Task: estimate the r²SCAN result for KPS₂ [P-3m1].
Answer: onset energy of strong light absorption (abs. coeff. 10/μm) 1.736 eV, reflectivity R(λ = 589 nm) 42.57 %, refractive index n (λ = 589 nm) 4.615, optical extinction coefficient at a wavelength of 589 nm 0.784, refractive index n (λ = 193 nm) 0.590 and optical extinction coefficient at a wavelength of 193 nm 1.823

Q: What does LAK give for Pb₆SiO₈ [F-43m] (on the lattice of Sn6SiO8)?
A: The onset energy of strong light absorption (abs. coeff. 10/μm) is 3.466 eV, the reflectivity R(λ = 589 nm) is 16.36 %, the refractive index n (λ = 589 nm) is 2.358, the optical extinction coefficient at a wavelength of 589 nm is 0.000, the refractive index n (λ = 193 nm) is 1.605 and the optical extinction coefficient at a wavelength of 193 nm is 1.598.

Task: estimate the GGA-PBEsol result for Rb₂NaIrO₆ [Fm-3m] (remark: doubtful: two programs disagree under PBEsol).
Answer: onset energy of strong light absorption (abs. coeff. 10/μm) 1.228 eV, reflectivity R(λ = 589 nm) 58.46 %, optical extinction coefficient at a wavelength of 589 nm 3.156 and optical extinction coefficient at a wavelength of 193 nm 1.320

Task: estimate the HSE06 result for Sr₃La₂O₅Te [P4/mmm].
Answer: onset energy of strong light absorption (abs. coeff. 10/μm) 4.093 eV, reflectivity R(λ = 589 nm) 13.60 %, refractive index n (λ = 589 nm) 2.168, optical extinction coefficient at a wavelength of 589 nm 0.031, refractive index n (λ = 193 nm) 2.314 and optical extinction coefficient at a wavelength of 193 nm 1.302

Q: What does DSH give for GeBiO₂I [I4mm]?
A: The onset energy of strong light absorption (abs. coeff. 10/μm) is 3.923 eV, the reflectivity R(λ = 589 nm) is 19.95 %, the refractive index n (λ = 589 nm) is 2.615, the optical extinction coefficient at a wavelength of 589 nm is 0.000, the refractive index n (λ = 193 nm) is 2.278 and the optical extinction coefficient at a wavelength of 193 nm is 2.367.

Q: What does LDA give for KNaCs2Se2 [P4mm]?
A: The onset energy of strong light absorption (abs. coeff. 10/μm) is 2.479 eV, the reflectivity R(λ = 589 nm) is 19.75 %, the refractive index n (λ = 589 nm) is 2.566, the optical extinction coefficient at a wavelength of 589 nm is 0.272, the refractive index n (λ = 193 nm) is 1.177 and the optical extinction coefficient at a wavelength of 193 nm is 0.958.

Q: What does GGA-PBEsol give for CaAg₂Se₂ [I4/mmm] (on the lattice of SrAg2Se2)?
A: The onset energy of strong light absorption (abs. coeff. 10/μm) is 1.411 eV, the reflectivity R(λ = 589 nm) is 35.59 %, the refractive index n (λ = 589 nm) is 3.386, the optical extinction coefficient at a wavelength of 589 nm is 1.339, the refractive index n (λ = 193 nm) is 1.833 and the optical extinction coefficient at a wavelength of 193 nm is 1.892.